KInO2 (R3m)
functional: PBEsol
remark: doubtful: two programs disagree under PBEsol
mean phonon thermal conductivity κ<sub>ph</sub> at a temperature of 300 K: 9.547 W/m-K
isotopically pure lattice thermal conductivity κ<sub>pure</sub> at 300 K, averaged over x, y and z: 9.602 W/m-K

cubic hafnium(IV) nitride (No. 220), uniaxially strained by -1.5% along [110]
functional: LC-ωPBE
calculated minimum vertical band gap: 6.730 eV
experimental value: unstrained Hf3N4 (cubic (c-Hf3N4), I-43d): band gap 1.8 eV

Al<sub>2</sub>B<sub>2</sub>GaSb<sub>5</sub> (No. 44)
functional: HSE12
calculated minimum vertical band gap: 0.826 eV

KFeI4 (P-4)
functional: PBEsol
net spin moment: 0.00 Bohr magnetons per atom

Ir<sub>2</sub>ZnZr (No. 123), (110) biaxial strain, ε<sub>∥</sub> = +1.5%, ε<sub>⊥</sub> = 0
functional: HSE06
remark: without LO-TO splitting
highest-frequency Γ mode without LO–TO splitting: 210 cm^-1

Mg2CdSc6In3 (C2/m)
functional: HSE06
calculated energy band gap: 0.00 eV

NiGa2S4 (C2/m)
functional: LDA
remark: doubtful: it includes the strain energy of another functional's geometry
formation enthalpy: -0.64 eV atom⁻¹

GeOTi<sub>2</sub> (No. 160)
functional: RPA@r2SCAN
formation enthalpy: -1.41 eV atom⁻¹

Cr<sub>7</sub>Ir (No. 139)
functional: WC
remark: doubtful: the run may have ended in a false, metastable or unconverged electronic or spin state
net spin moment: 0.00 Bohr magnetons per atom

La<sub>3</sub>Zn<sub>2</sub> (No. 139)
functional: MACE-MPA-0 (machine-learned potential)
minimum optical phonon frequency ω<sub>min</sub> at the Γ point (imaginary modes negative): 48.41 cm^-1

AlB<sub>4</sub>N<sub>5</sub> (No. 44), under 3 GPa pressure
functional: PET-OMat-S (machine-learned potential)
average volume per atom: 6.7 Å^3/atom

Hg<sub>2</sub>In<sub>3</sub>Na<sub>3</sub>Te<sub>8</sub> (No. 81)
functional: r2SCAN
calculated minimum vertical band gap: 0.880 eV